DFT results

Sn1 Tc2 U1 in Fm-3m, #225 was studied in PBE, where its total magnetic moment per atom equals 0.16 μ_B/atom.